Calculated properties

When V6WFe (Amm2) (+0.5% biaxial strain in the (001) plane) is calculated with HSE, the density of states within about 0.2 eV of the Fermi level is 0.717 states/eV per atom, the energy relative to the unstrained cell is 0.663 meV/atom and the mean in-plane stress, positive in tension is 1.474 GPa.

When hexagonal ScAuSn intermetallic (P-6m2, No. 187) is calculated with OFR2, the density of states within about 0.2 eV of the Fermi level is 0.483 states/eV per atom, the mean Fermi velocity is 5.197 10⁵ m/s and the energy relative to the P-62m structure is 9.02 meV/atom.